Formula; Space group; System; Method; Mean electron mass by G0W0 [mₑ]
ordered In₀.₈Ga₀.₂As; I4̄m2, No. 119; start: HSE06, carriers: electrons; G0W0@HSE06, with spin-orbit coupling where it matters, averaged at 300 K, over all directions; 0.04
Mg3CdZn2As4; P42mc; start: r²SCAN, carriers: electrons; G0W0@r²SCAN, with spin-orbit coupling where it matters, averaged at 300 K, over all directions; 0.09
Cu₅InSi₂Se₈; P1, No. 1; start: HSE06, carriers: electrons; G0W0@HSE06, with spin-orbit coupling where it matters, averaged at 300 K, over all directions; 0.16
Mg₃BeAl₄Si₄C₉; Cmcm, No. 63; start: r²SCAN, carriers: electrons; G0W0@r²SCAN, with spin-orbit coupling where it matters, averaged at 300 K; 0.31